First-principles data

Task: estimate the r2SCAN + T-matrix and Boltzmann transport result for a Hf-on-Ga substitution (Hf_Ga) in cubic GaAs (charge state +1, free-carrier scattering neglected, defect concentration 1 × 10²⁰ cm⁻³) (remark: this method missed its lab check on dopants that give free carriers).
Answer: average defect scattering rate of 0.5 THz phonons from mass contrast alone 0.029 ns⁻¹, average defect scattering rate of 1 THz phonons from mass contrast alone 0.76 ns⁻¹, average defect scattering rate of 1.5 THz phonons from mass contrast alone 14 ns⁻¹, average defect scattering rate of 2 THz phonons from mass contrast alone 59 ns⁻¹, average defect scattering rate of 3 THz phonons from mass contrast alone 22 ns⁻¹ and average defect scattering rate of 4 THz phonons from mass contrast alone 7.5 ns⁻¹

Q: What does r2SCAN+rVV10 give for dicarbonyl(methylcyclopentadienyl)(nitrosyl)molybdenum adsorbed on a full inhibitor layer of bis(dimethylamino)dimethylsilane (bound by SiMe2(NMe2)2 → SiC4H12N* + C2H6N*; 1.1 per nm²) on bare TiN(100) slab (supercell area of 1.78 nm²) (remark: it binds more strongly between the inhibitors)?
A: The shortest adsorbate–surface O–Ti distance (O of the adsorbate, Ti of the surface) is 1.84 Å, the z(Mo, precursor) − z(top heavy atom, undisturbed layer) is 1.6 Å and the sum of the Bader net atomic charges over the adsorbed molecule is -1.30 e.

Task: estimate the r2SCAN+rVV10 result for the removal of one surface atom as Mo(g) on Mo(110) surface carrying 1.2 adsorbed sulfur atoms per nm², with no termination before adsorption (cell area 0.84 nm²) (remark: not checked against measurements; an upper bound).
Answer: energy required for removal at the least strongly held site found, any ligands being taken from the surface 7.37 eV

Task: estimate the HSE result for interstitial H near the interface between nitrided SiO₂ and the polar faces of 4H-SiC (1.0 Å into the 4H-SiC from interface 1, the Si face, (0001), of 4H-SiC against nitrided SiO2, bonded to 1 C + 1 Si at charge +1, bonded to 2 Si at charge -1) (remark: one site in one model; shallow levels aren't counted; its depth differs with its charge).
Answer: stable charge state in the p-type limit (E_F at the top of the 4H-SiC valence band) 1 e and stable charge state for E_F at the 4H-SiC conduction band minimum -1 e

Q: What does PBE0-D3(BJ) give for gaseous Ru(EtCp)(dmpd) (dmpd: 2,4-dimethylpentadienyl)?
A: The r_min(Ru–C), centre to ligand is 2.143 Å, the longest ruthenium-carbon distance from centre to ligand is 2.214 Å, the intrinsic atomic orbital charge on the central Ru is 0.66 e and the net atomic charge of the central ruthenium atom by Bader partitioning is 0.68 e.

Q: What does r2SCAN+rVV10 give for F-substituted β-Si₃N₄(101̄0) (2.3 N nm⁻² removed from the bare surface, 3 F added per N removed) (cell area 1.32 nm²) (remark: a rebuilt layer, which a real surface needn't reach)?
A: The initial mean Bader charge of surface Si later bonded to 1 added F is 3.15 e, the average Bader charge on surface Si atoms with 1 added F, after surface modification is 3.24 e, the pre-modification average Si–N back-bond distance (bonds that remain unbroken) at surface Si sites that bind 1 added F is 1.727 Å and the mean d(Si–N) of intact back bonds, post-modification, surface Si with 1 added F is 1.712 Å.

Q: What does r2SCAN+rVV10 + harmonic transition-state theory on rescaled r2SCAN geometries and vibrations give for Bᵢ diffusion in TiSi₂ (space group Fddd) (a < b < c setting, along [001], the slowest diffusion direction) (remark: not checked against measurements)?
A: The log10 diffusivity (m²/s, T = 100 °C) is -33.3, the log10 diffusivity (m²/s, T = 400 °C) is -21.1, the log10 diffusivity (m²/s, T = 800 °C) is -15.5, the activation energy for diffusion from the Arrhenius slope at 400 °C is 2.03 eV and the log₁₀[D₀/(m² s⁻¹)] at 400 °C is -5.9.

Task: estimate the ωB97M(2) with measured sublimation enthalpies and rev-vdW-DF2's formation energy of the solid result for the reaction Ni(PF3)4(g) + 2 Al(CH3)2Cl(g) + 3/2 H2(g) → NiAl(s) + Al(CH3)Cl2(g) + 4 PF3(g) + 3 CH4(g) (remark: the same calculation in ωB97M-V missed its lab check).
Answer: ΔH(298 K) of reaction 0.88 eV

Task: estimate the RPBE//rev-vdW-DF2 result for AlH₃I(ads) → AlH₃(ads) + I(ads) on Al-terminated γ-TiAl(110) (remark: this method puts whole depositions too far uphill; a bond is so stretched that an adsorbate may be little more than its pieces).
Answer: ΔE of reaction with adsorbates at infinite separation 0.52 eV

Task: estimate the transition-state theory on HSE06-D3(BJ)//r2SCAN+rVV10 result for MoOCl4 adsorbed on a full inhibitor layer of acetylacetone (enol) (bound by Hacac + OH* → C5H7O2* + H2O; 3.6 per nm²), less one molecule per cell, on amorphous Al₂O₃ with 7.2 OH/nm² (in-plane cell area 1.11 nm², pressure of the gas 10 Pa) (remark: not checked against measurements; a better pose may have been missed; its electronic state is in doubt; one patch of a glass that a learned potential made; the slab has a lower form; with estimated vibrations).
Answer: log10 θ_eq of the intact molecule at 400 °C, neglecting reactions -8.2

Task: estimate the rev-vdW-DF2//r2SCAN+rVV10 result for tetrakis(dimethylamido)hafnium adsorbed on a full inhibitor layer of trimethoxy(propyl)silane (bound by Si(nPr)(OMe)3 + H* → SiC5H13O2* + CH4O; 1.6 per nm²) on amorphous Ta₂O₅ with 4.7 OH/nm² (supercell area of 1.27 nm²) (remark: not checked against measurements; one patch of a glass that a learned potential made; the slab has a lower form).
Answer: non-dissociative adsorption energy (negative if bound) -0.79 eV

Task: estimate the HISS + transition-state theory with r2SCAN prefactors result for interstitial hydrogen in amorphous indium gallium zinc oxide (In:Ga:Zn = 1:3:2) (simulation cell of 168 atoms, sample ID 3) (remark: a learned potential made the glass; the activation energy is too high, to judge by measurements; the highest saddle's energy is only estimated).
Answer: base-10 logarithm of the defect diffusivity in cm²/s at 100 °C in the +1 charge state -25.6, base-10 logarithm of the defect diffusivity in cm²/s at 200 °C in the +1 charge state -20.5, base-10 logarithm of the defect diffusivity in cm²/s at 300 °C in the +1 charge state -17.1 and base-10 logarithm of the defect diffusivity in cm²/s at 400 °C in the +1 charge state -14.8

Q: What does LAK on r2SCAN geometries give for an O atom (bonded to 1 In and 3 Zn; 2.85 Å from the defect) at interstitial H (charge -1; as H on metal; nearest metals Zn at 1.6 Å, In at 1.9 Å, Zn at 2.4 Å, Zn at 2.7 Å and In at 2.8 Å) in amorphous In-Zn-O with In:Zn = 1:1 (remark: such values missed their lab check; a learned potential made the glass; usually not the lowest form at this charge)?
A: The ¹⁷O NMR quadrupolar coupling parameter C_Q is 2.47 MHz.

Q: What does LAK on r2SCAN geometries give for an O atom (bonded to 2 In and 1 Ga at 1.86 to 2.13 Å) (the higher in coupling of 2 such) in amorphous In-Ga-O with In:Ga = 2:1 (quenched structure 1, no defects) (remark: such values missed their lab check; a learned potential made the glass)?
A: The ¹⁷O NMR quadrupolar coupling parameter C_Q is 5.36 MHz.

Q: What does r2SCAN on HSE06 geometries give for Cr on Hf's site in monoclinic HfO2 (space group P21/c) (charge 0, spin 1, about C1 symmetry, nucleus: Hf with 7 O at 2.03 to 2.24 Å, 3.09 Å from the atom with the most spin)?
A: The site spin magnetisation (Voronoi-cell integration) is 0.005 electrons.

Q: What does transition-state theory on HSE06-D3(BJ)//r2SCAN+rVV10 give for the reaction O-H* + Ru(PhEt)(Et-chd) → O-Ru(Et-chd)(PhEt·H)* (Ru(PhEt)(Et-chd) = (1-ethyl-1,4-cyclohexadiene)(ethylbenzene)ruthenium) on amorphous TiO₂ with 4.1 OH/nm² (in-plane cell area 1.46 nm², pressure of the gas 10 Pa) (remark: r2SCAN+rVV10 missed its lab check on sticking probabilities; a higher saddle may lie on the way; a lower path may exist; crowded by its periodic images; one patch of a glass that a learned potential made; the saddle covers only part of the step; with estimated vibrations)?
A: The log10 k_fwd (k_fwd in s⁻¹, adsorbed reactant) at 250 °C is -1.6.